According to HSE06 on r2SCAN geometries, a knocked-on arsenic atom in ordered In$_{0.5}$Ga$_{0.5}$As (CuAu-ordered zinc blende structure, bonded to 2 Ga and 2 In, 144-atom cell at 0 K, kicked along [1 -0.15 -0.7], 42° from pointing at a bonded neighbour, on a line that passes 1.1 Å from the As atom 4.2 Å ahead, one trajectory after a recoil of 15.7 eV) (remark: not checked against measurements) has a stored energy E$_{stored}$ of the displacement damage after structural relaxation of 5.87 eV.